Co substituting for Li in LiCaGaN2 [P21/c] (25% Co) was studied in r2SCAN, where its net spin moment of the cell equals 2 μB and its largest spin moment on one atom equals 1.756 μB.
The (110) face of L10 NiFe (thickness t = 7.0 Å) was studied in PBEsol, where its surface energy equals 2.8 J/m².